Simulation summary

Formula  System  Theory  Remark  Lowest-formation-energy charge state with the Fermi level at the valence band edge of amorphous Si3N4 [e]  Stable charge state at the CBM of amorphous Si3N4 [e]
P on Si's site near the interface of SiO2 on Si3N4  0.9 Å into the amorphous SiO2 from interface 2, at a site bonded to 1 N + 3 O  HSE06 hybrid DFT  one site in one model; shallow levels aren't counted  1  -1